Computed values

| compound | space group | theory | result |
|---|---|---|---|
| AgSn3Se4 (silver tin selenide) | Cmmm, No. 65 | r2SCAN+rVV10 | shear modulus 23 GPa; Young's modulus 61 GPa |
| CaTi2O5 (calcium titanium oxide) | Pmmn, No. 59 | Boltzmann equation in r2SCAN | share of the lattice thermal conductivity that is tunnelling between modes at 300 K by the Boltzmann equation in r2SCAN 6.80 %; ratio of the best direction's lattice thermal conductivity to the worst's at 300 K by the Boltzmann equation in r2SCAN 1.98; lattice thermal conductivity in its worst direction at 300 K by the Boltzmann equation in r2SCAN 4.40 W/(m K); mean width of the phonons, as a share of their frequency, at 300 K by the Boltzmann equation in r2SCAN 1.83 %; mean lattice thermal conductivity in r2SCAN at 300 K 6.01 W/(m K) |
| intermetallic Cu5Zn8 | I-43m, No. 217 | DFT-r2SCAN | density 8.36 g/cm³; energy above competing phases -14 meV/atom; cohesive energy 2.52 eV/atom; states at Fermi level 0.15 per eV per atom |
| Ba3Cr2Se6 (barium chromium selenide) | R-3c, No. 167 | DFT-r2SCAN | volume 27.1 Å³/atom |